Simulation summary

formula; symmetry; theory; result
orthorhombic Ca1 F1 K1 Nb2 O6; No. 74; r²SCAN; "modulus of the calcium nuclear quadrupole coupling e²Qq/h 6.40 MHz; highest-frequency Ca NQR line 1.37 MHz; electric field gradient V_zz at F 1.38 ×10²¹ V/m²; F-site field-gradient asymmetry parameter 0.27"
monoclinic Br8 Cs1 K2 Os1; No. 10; r2SCAN+rVV10; "modulus of the potassium nuclear quadrupole coupling e²Qq/h 1.73 MHz; highest-frequency K NQR line 0.881 MHz"
monoclinic Co1 Cs1 Se3 Ti1; No. 11; r2SCAN+rVV10; "modulus of the cobalt nuclear quadrupole coupling e²Qq/h 27.4 MHz; highest-frequency Co NQR line 5.76 MHz; electric field gradient V_zz at Ti -2.22 ×10²¹ V/m²; Ti-site field-gradient asymmetry parameter 0.05; modulus of the titanium nuclear quadrupole coupling e²Qq/h 13.3 MHz; highest-frequency Ti NQR line 2.84 MHz"
monoclinic Ni3 Sr2 Zn2; No. 12; r²SCAN; "modulus of the zinc nuclear quadrupole coupling e²Qq/h 22.1 MHz; highest-frequency Zn NQR line 6.04 MHz"
MgV2Br6; C2/m; r2SCAN+U+rVV10; "modulus of the vanadium nuclear quadrupole coupling e²Qq/h 0.197 MHz; highest-frequency V NQR line 0.039 MHz"
rhombohedral In2 Sc1 Y4; No. 166; r²SCAN; "modulus of the indium nuclear quadrupole coupling e²Qq/h 10.0 MHz; highest-frequency In NQR line 1.67 MHz"
Ti4Sb2AsP; P-3m1; r²SCAN; "modulus of the arsenic nuclear quadrupole coupling e²Qq/h 15.1 MHz; highest-frequency As NQR line 7.55 MHz; electric field gradient V_zz at P 0.85 ×10²¹ V/m²; P-site field-gradient asymmetry parameter 0.00"
orthorhombic Au1 K1 Mg1 Se2; No. 67; r2SCAN+rVV10; "modulus of the magnesium nuclear quadrupole coupling e²Qq/h 6.73 MHz; highest-frequency Mg NQR line 2.00 MHz; electric field gradient V_zz at Se 18.2 ×10²¹ V/m²; Se-site field-gradient asymmetry parameter 0.35"
orthorhombic Li1 Pt1 Zr1; No. 63; r²SCAN; "modulus of the zirconium nuclear quadrupole coupling e²Qq/h 18.4 MHz; highest-frequency Zr NQR line 5.04 MHz"
tetragonal Au1 Cu2 Ti2; No. 127; r²SCAN; "modulus of the copper nuclear quadrupole coupling e²Qq/h 11.8 MHz; highest-frequency Cu NQR line 6.11 MHz"
monoclinic Cu1 Fe1 La2 O6; No. 12; r2SCAN+U; "modulus of the copper nuclear quadrupole coupling e²Qq/h 3.51 MHz; highest-frequency Cu NQR line 1.77 MHz; electric field gradient V_zz at Fe -0.58 ×10²¹ V/m²; Fe-site field-gradient asymmetry parameter 0.42"
monoclinic La1 Mg11 Zn1; No. 12; r²SCAN; "modulus of the zinc nuclear quadrupole coupling e²Qq/h 4.20 MHz; highest-frequency Zn NQR line 1.12 MHz"
monoclinic As4 Cr1 Mn2; No. 12; r²SCAN; "modulus of the manganese nuclear quadrupole coupling e²Qq/h 11.8 MHz; highest-frequency Mn NQR line 3.21 MHz"
BaCuZnF7; P21/c; r²SCAN; "modulus of the copper nuclear quadrupole coupling e²Qq/h 8.72 MHz; highest-frequency Cu NQR line 4.40 MHz; electric field gradient V_zz at Zn -4.56 ×10²¹ V/m²; Zn-site field-gradient asymmetry parameter 0.10; modulus of the zinc nuclear quadrupole coupling e²Qq/h 13.5 MHz; highest-frequency Zn NQR line 4.03 MHz"
orthorhombic B3 Mn1 Ta1; No. 63; r²SCAN; "modulus of the manganese nuclear quadrupole coupling e²Qq/h 25.0 MHz; highest-frequency Mn NQR line 7.30 MHz"
HgZnS2; P-4m2; r²SCAN; "modulus of the sulfur nuclear quadrupole coupling e²Qq/h 1.95 MHz; highest-frequency S NQR line 1.03 MHz"
monoclinic As1 Sb1 Sc4 Se2; No. 10; r²SCAN; "modulus of the arsenic nuclear quadrupole coupling e²Qq/h 4.51 MHz; highest-frequency As NQR line 2.29 MHz"
monoclinic Li1 Lu1 P2 S6; No. 15; r2SCAN+rVV10; "modulus of the lutetium nuclear quadrupole coupling e²Qq/h 620 MHz; highest-frequency Lu NQR line 128 MHz; electric field gradient V_zz at P -0.47 ×10²¹ V/m²; P-site field-gradient asymmetry parameter 0.84"
monoclinic As2 Bi2 Rh3; No. 14; r²SCAN; "modulus of the arsenic nuclear quadrupole coupling e²Qq/h 111 MHz; highest-frequency As NQR line 57.9 MHz"
tetragonal As1 Fe1 Ge1 O1; No. 129; r2SCAN+rVV10; "modulus of the oxygen nuclear quadrupole coupling e²Qq/h 2.76 MHz; highest-frequency O NQR line 0.825 MHz"
Ba3InBi; C2/m; r2SCAN+rVV10; "modulus of the bismuth nuclear quadrupole coupling e²Qq/h 132 MHz; highest-frequency Bi NQR line 22.0 MHz"
rhombohedral Cs2 O12 Po3 Ti1; No. 166; r²SCAN; "modulus of the titanium nuclear quadrupole coupling e²Qq/h 2.81 MHz; highest-frequency Ti NQR line 0.602 MHz; electric field gradient V_zz at Po -28.3 ×10²¹ V/m²; Po-site field-gradient asymmetry parameter 0.21"
LiCa2C3H; P4/mbm; r²SCAN; "modulus of the calcium nuclear quadrupole coupling e²Qq/h 2.21 MHz; highest-frequency Ca NQR line 0.451 MHz; electric field gradient V_zz at H 0.178 ×10²¹ V/m²; H-site field-gradient asymmetry parameter 0.00; modulus of the hydrogen nuclear quadrupole coupling e²Qq/h 0.012 MHz; highest-frequency H NQR line 0.009 MHz"
trigonal Cl6 Cs2 Na1 Ru1; No. 164; r2SCAN+rVV10; "modulus of the sodium nuclear quadrupole coupling e²Qq/h 1.16 MHz; highest-frequency Na NQR line 0.581 MHz; electric field gradient V_zz at Ru 17.4 ×10²¹ V/m²; Ru-site field-gradient asymmetry parameter 0.69; modulus of the ruthenium nuclear quadrupole coupling e²Qq/h 194 MHz; highest-frequency Ru NQR line 53.9 MHz"